Computed values

Task: estimate the harmonic transition-state theory on optB88-vdW//rev-vdW-DF2 result for CHNH* dissociation to HCN* + H* on the RhAl(110) surface exposing both Al and Rh (remark: the same calculation in rev-vdW-DF2 missed its lab check on barriers; further bonds break past the saddle).
Answer: log10 k_fwd (s⁻¹) at 200 °C 0.4, log10 k_fwd (s⁻¹) at 300 °C 2.8, log10 k_fwd (s⁻¹) at 400 °C 4.6 and log10 of the site-normalized backward rate constant in s⁻¹ at unit coverages, 300 °C 2.5

Q: What does r2SCAN + T-matrix and Boltzmann transport give for oxygen-site carbon (C_O) in monoclinic Ga₂O₃ (threefold (two tetrahedral Ga neighbors) O site, charge +4, C relaxed off the site, like an interstitial beside a vacancy, no free-carrier scattering, 1e20 defects/cm³, 300 K, relaxation-time approximation) (remark: this method missed its lab check on dopants that give free carriers; the defect's scattering is probably a little low; rough, as a distortion around the defect is nearly unstable)?
A: The phonon frequency at 50% thermal conductivity accumulation is 1.7 THz and the phonon MFP at 50% thermal conductivity accumulation is 50 nm.

Q: What does r2SCAN+rVV10 give for the polar orthorhombic Pca2_1 phase of HfO₂ with 12.5% of its cations replaced by Al clustered on neighbouring sites and 3.12% of its O sites vacant for charge compensation (stress-free, Hf28Al4O62 cell, uniform polarization reversal with oxygen crossing the cation planes, through Pbcm)?
A: The average anion displacement relative to the cations is 0.852 Å and the Z* of an anion averaged over its travel is -2.04 e.

Q: What does DFT (r2SCAN) give for S substituting for Al at the metastable form of the coincidence interface of IrAl(110) with O-terminated α-quartz SiO2(0001) (one solute atom per 1.27 nm², matched at 10:6 surface cells, rotated by 0°, SiO2 strained by 1.4% and -0.6%) (remark: not checked against measurements; an idealized interface, with no sites tried inside the SiO2; the partner has distorted; the clean interface may be only metastable; the host has moments that may be an artifact; the conductor would break within itself first; the fracture surfaces are metastable; the bare oxygen-rich face may have a lower form)?
A: The E_seg,FS (substitutional site in bulk IrAl, solute on the IrAl fracture surface, negative if favourable) is -6.27 eV.

Q: What does r2SCAN+rVV10 give for Ti,C-codoped wurtzite AlN with 8.33% of the cation sites occupied by Ti and 8.33% of the anion sites by C (stress-free, one quasi-random Al44Ti4C4N44 cell)?
A: The average Z*_Born(C) for directions perpendicular to c is -2.51 e and the Z*33(C), mean, with axis 3 along c is -3.19 e.

Q: What does ωB97X-D3(BJ) give for gaseous IrF(CO)⁺ (doublet, cation of: carbonylfluoroiridium)?
A: The harmonic wavenumber of normal mode 1 of 6 in order of increasing frequency is 148 cm⁻¹, the harmonic wavenumber of normal mode 2 of 6 in order of increasing frequency is 416 cm⁻¹, the harmonic wavenumber of normal mode 3 of 6 in order of increasing frequency is 477 cm⁻¹, the harmonic wavenumber of normal mode 4 of 6 in order of increasing frequency is 505 cm⁻¹, the harmonic wavenumber of normal mode 5 of 6 in order of increasing frequency is 733 cm⁻¹ and the harmonic wavenumber of normal mode 6 of 6 in order of increasing frequency is 2297 cm⁻¹.

Q: What does RPBE ΔSCF on r2SCAN+rVV10 geometries give for a Si atom (in ISi; bonded to I, and to 2 Ru of the surface) of reacted SiI4 (split into ISi (on Ru) and 3 × I (on Ru)) on bare RuAl(110) (coverage 1.00 per nm²) (remark: its lab check passed, but had no case like this; other products may be lower)?
A: The Si 2p3/2 XPS peak position on a Fermi-referenced binding-energy scale calibrated with one measured line is 99.61 eV.

Q: What does r2SCAN-D4//ωB97X-D3(BJ) give for the vapor-phase dissociation of [AlI₃]2 to two AlI₃ molecules (remark: not checked against measurements)?
A: The BDE at 0 K is 0.99 eV.

Task: estimate the HSE06//r2SCAN+rVV10 result for hydroxylated α-Al₂O₃(0001) with 15.3 × 10¹⁴ bridging OH cm⁻², after replacing 0.7 × 10¹⁴ OH cm⁻² by F (1.37 nm² cell).
Answer: change in vacuum level on surface modification, aligned to the potential in the slab interior 0.15 eV

Task: estimate the DFT (r2SCAN) result for a defect pair of nitrogen-site fluorine and gallium-site tin (F_N–Sn_Ga) in wurtzite GaN in P6₃mc (charge +1).
Answer: q_Bader(Ga) for one atom 2.2 Å from the defect center 1.59 e, Ga Bader charge averaged over 2 atoms located 2.3 Å from the center of the defect 1.62 e, N Bader charge averaged over 4 atoms located 3.1 Å from the center of the defect -1.60 e, N Bader charge averaged over 4 atoms located 3.2 Å from the center of the defect -1.60 e, q_Bader(Ga) for one atom 3.2 Å from the defect center 1.62 e and N Bader charge averaged over 2 atoms located 3.4 Å from the center of the defect -1.61 e

Q: What does B2GP-PLYP-D3(BJ)//ωB97X-D3(BJ) give for gaseous Ru(CO)3(py) (name: tricarbonyl(pyridine)ruthenium) (remark: not checked against measurements)?
A: The vertical ionization energy is 7.68 eV, the adiabatic IP is 6.82 eV, the vertical electron affinity is 0.56 eV, the adiabatic electron affinity Eea is 0.96 eV and the first VDE of the corresponding monoanion is 1.10 eV.

Q: What does r2SCAN on r2SCAN+rVV10 geometries give for a Cl atom (in Cl2MoO2; bonded to Mo; accepting an H bond from O; one of 2 alike) of reacted MoO2Cl2 (inserted into a surface Si-Si bond) on Si(100)-(2×1) with every dimer capped by one OH and one H, the OH groups aligned on one side of the row (coverage 0.85 per nm²) (remark: other products may be lower)?
A: The ground-state QTAIM charge of Cl is -0.54 e and the spread of the Cl 2p3/2 initial-state shifts across like atoms (highest minus lowest) is 0.12 eV.

Q: What does DD-RSH-CAM give for arsenic in an interstitial position (Asᵢ) in LiNbO3-type LiTaO₃ (remark: the guest may have taken a host atom's site)?
A: The distance between As and its nearest neighbor O in the +3 charge state is 1.84 Å.

Task: estimate the r2SCAN+rVV10 + transition-state theory with a kT/h prefactor result for O vacancy near the amorphous HfO₂/amorphous InGaZn₄O₇ interface (2.9 Å into the amorphous InGaZn4O7 from interface 2, total charge 0, reaction: the O vacancy + H2 → 2 H on its cations) (remark: one path at one site in one model; not checked against measurements).
Answer: decadic logarithm of the ZPVE-corrected rate constant of the reverse reaction in s⁻¹ at 125 °C -4.1 and decadic logarithm of the ZPVE-corrected rate constant of the reverse reaction in s⁻¹ at 400 °C 3.1

Task: estimate the ωB97M-V//ωB97X-D3(BJ) result for the gas-phase dissociation SeH(OtBu)⁻ → SeH⁻ + OtBu (remark: not checked against measurements).
Answer: reaction energy for dissociation at 0 K 0.70 eV

Task: estimate the transition-state theory on rev-vdW-DF2//r2SCAN+rVV10 (no better than guessing on published processes) result for the initial uptake of bis(ethylcyclopentadienyl)ruthenium after the inhibitor bis(dimethylamino)dimethylsilane (100 Pa; a layer with a one-molecule gap in each cell wherever it stays, which leaves SiOCH with none) on natively oxidized Cu (modeled by Cu₂O(100), 5.6 μ-OH/nm²) vs SiOCH (modeled by methylated a-SiO₂, 2.8 Si-CH₃/nm², 1.4 OH/nm²) (precursor at 10 Pa) (remark: this method missed its lab check on sticking probabilities; first steps on ideal surfaces, not a film's selectivity; one patch of a glass that a learned potential made; the slab may have a lower form; this approach missed its lab check on selectivity; uptake on SiOCH may be too high; uptake on oxidised Cu is rough).
Answer: decades of uptake selectivity, oxidised Cu over SiOCH, at 250 °C 7.1 and decades of uptake selectivity, oxidised Cu over SiOCH, at 350 °C 5.4